Simulation summary

According to BLYP, Ir₈W (I4/mmm, no. 139) has a density of states within about 0.4 eV of the Fermi energy of 0.802 states/eV per atom.

According to HSE06, an aluminum dopant on a platinum site (11-fold site) in diplatinum silicide (P31m, no. 157) (1 out of 18) has a density of states within about 0.4 eV of the Fermi energy of 0.147 states/eV per atom.

At the LDA level, La2Zn3Ga2 (C2/m) shows a density of states within about 0.4 eV of the Fermi energy of 0.573 states/eV per atom.

At the PBEsol level, a gold dopant on a molybdenum site (6-fold site) in pentamolybdenum trisilicide (C2/c, no. 15) (1 out of 20) shows a density of states within about 0.4 eV of the Fermi energy of 0.662 states/eV per atom.